AgGaP2Se6 [P-31c]; r²SCAN+rVV10; bulk modulus 31 GPa
triclinic Ba16 N19 Nb5 [P-1]; r2SCAN; elastic constant (C44) 25.9 GPa; elastic constant (C55) 27.2 GPa; elastic constant (C66) 29.5 GPa; elastic constant (C14) -0.3 GPa; elastic constant (C15) -1.4 GPa; elastic constant (C16) 2.4 GPa
orthorhombic Al5 Mn1 Ru6 [Cmmm]; r2SCAN; net magnetic moment 0.00 μB per atom
hexagonal Au3 Pt2 Sc3 [P-62m]; r2SCAN; plasma frequency 3.81 eV; rms Fermi velocity 3.53 ×10⁵ m/s; resistivity times mean free path 15.0 ×10⁻¹⁶ Ω m²; lowest plasma frequency 3.33 eV; highest plasma frequency 4.64 eV; resistivity times mean free path along best axis 12.6 ×10⁻¹⁶ Ω m²